Calculated properties

Q: What does DFT (PBE) give for the (010) surface of AgCu2Sn (space group P21/m) (9.0 Å film)?
A: The work function is 4.5 eV.

Q: What does rigid-ion Morse (force field) give for trigonal SrCoO2 (space group P3121, No. 152)?
A: The shear modulus (Hill average) is 22.88 GPa, the Young's modulus (Hill average) is 62.54 GPa, the elastic constant C11 is 120.1 GPa, the elastic constant C12 is 76.95 GPa, the elastic constant C13 is 56.70 GPa and the elastic constant C33 is 95.83 GPa.